Calculated properties

GAM gives Sr4LiAg3Te4F4 (I-42m) an average electron effective mass of 0.24 m0. r2SCAN meta-GGA gives Zr2GeSiO8 (P2/m) an average electron effective mass of 0.52 m0. rev-vdW-DF2 predicts that trigonal Sc1 Si1 Te3 (P-31m, no. 162) has an average electron effective mass of 0.49 m0. r2SCAN meta-GGA gives orthorhombic MnSeO4 (manganese selenate) (Cmcm, no. 63) an average electron effective mass of 0.48 m0.